ωB97M-V//ωB97X-D3(BJ) gives the gas-phase ion-pair formation e⁻ + Co(CO)(NO)(SMe2) → Co(CO)(NO)⁻ + Me2S⁺ + e⁻ (remark: not checked against measurements; spin-contaminated) a thermodynamic energy threshold E_thr at 0 K of 8.23 eV. r2SCAN+rVV10 gives wz-Al0.75Sc0.25N:Ca,Hf with 4.17% Ca and 4.17% Hf as percentages of all cation sites (zero external stress, random alloy modelled by one Al32Sc12Hf2Ca2N48 SQS) a ρ of 3.735 g/cc, an effective polar phonon frequency perpendicular to c of 602 cm-1 and an effective IR-active phonon frequency for E ∥ c of 490 cm-1. hybrid DFT (HSE06) predicts that Hg on Hf's site in monoclinic HfO2 in P21/c (net spin 1 μB at charge -3 and 0 μB at charge -4, in a metastable form at charge -4) (remark: one charge is never the lowest (negative U); one vibration describes it poorly; such values missed their lab check) has a Huang–Rhys factor in charge state -3, starting from the geometry of charge state -4 of 120, a ħΩ (charge -3, -3/-4 configuration coordinate) of 14 meV, a Huang–Rhys factor in charge state -4, starting from the geometry of charge state -3 of 68 and a ħΩ (charge -4, -3/-4 configuration coordinate) of 18 meV. scalar-relativistic PBE0 predicts that an isolated system of one neutral germanium atom and one neutral antimony atom (lowest-lying state found, classical elastic scattering, repulsive part of the interaction, vs. relative kinetic energy) (remark: not checked against measurements) has a transport cross-section σtr at E = 100 eV of 4.60 Å², a transport cross-section σtr at E = 300 eV of 2.95 Å², a transport cross-section σtr at E = 1000 eV of 1.66 Å² and a transport cross-section σtr at E = 3000 eV of 0.866 Å². r2SCAN+rVV10 with PBEsol's Born charges and ε∞ predicts that a SrTiO3-based perovskite alloy with 2 Y on the Sr sublattice and 2 Al on the Ti sublattice per 8 formula units (single SQS cell clamped at its stress-free shape and volume, P1 space group, pseudocubic setting with a ≤ b ≤ c, one domain, T = 0 K) (remark: this method missed its lab check; the cell is polar, so this may be a frozen ferroelectric's response; omits the quantum motion that keeps real SrTiO3 non-polar) has a large-signal permittivity along a over ±1 MV/cm of 88.2, a P_ind at 1 MV/cm along the less polarizable of +a and −a of 7.06 μC/cm2, a dielectric energy density under 1 MV/cm applied in the less polarizable sense along a of 3.22 J/cm³, a P_ind at 1 MV/cm along the more polarizable of +a and −a of 8.38 μC/cm2 and an energy storage density (ESD) at 1 MV/cm in the softer of the ±a directions of 3.99 J/cm³. r2SCAN + harmonic transition-state theory gives an O_3≡Si• defect near the interface of SiO2 on the polar faces of 4H-SiC (4.6 Å into the amorphous SiO2 from interface 1, the Si face, (0001), of 4H-SiC against SiO2, total charge 0, reaction: Si-H + NH3 → Si-NH2 + H2) (remark: one path at one site in one model; an end point may not be fully relaxed; only H's modes are counted; no tunnelling; not checked against measurements) a kH/kD for the reverse reaction at 125 °C of 1.6 and a kH/kD for the reverse reaction at 400 °C of 1.8. HSE06 on r2SCAN geometries gives an O atom (bonded to 1 In, 1 Ga and 2 Zn; 3.09 Å from the defect) at interstitial H (charge -1; as H on metal; nearest metals In at 1.8 Å, In at 2.0 Å, Zn at 3.0 Å, Zn at 3.0 Å and Zn at 3.2 Å) in a-In–Ga–Zn–O with cation ratio In:Ga:Zn = 1:1:4 (remark: such values missed their lab check; a learned potential made the glass; usually not the lowest form at this charge; includes a lasting rearrangement of the glass) a C_Q (e²qQ/h) of ¹⁷O of 3.24 MHz. LAK on r2SCAN geometries predicts that an H atom (neighbours Ga at 1.58 Å (which has 2 O), Zn at 1.69 Å (3 O); nearest O at 2.22 and 2.42 Å) at an O vacancy holding one H (charge -1; as H on metal; the missing O was bonded to 2 Ga and 1 Zn; nearest metals Ga at 1.3 Å, Ga at 2.0 Å, Zn at 2.1 Å, Ga at 3.1 Å and Ga at 3.3 Å) in amorphous gallium zinc oxide with an atomic Ga:Zn ratio of 2:1 (remark: such values missed their lab check, which had only other elements; a learned potential made the glass; metals trap two of the electrons, and in HSE06 such forms are almost never as stable as charge +1) has a ²H quadrupole coupling constant C_Q of 0.095 MHz and an asymmetry parameter η of the electric field gradient tensor of 0.24.